When CuFe3Sb4Te4 (Pm) is calculated with HISS (remark: not the ground state; doubtful), the ΔE_mix vs. Pnma CuSbTe and Pnma FeSbTe is -1.202 meV per atom.